Simulation summary

tetragonal SnZnO2 (space group P4mm)
functional: LDA
mean electron effective mass: 0.49 electron masses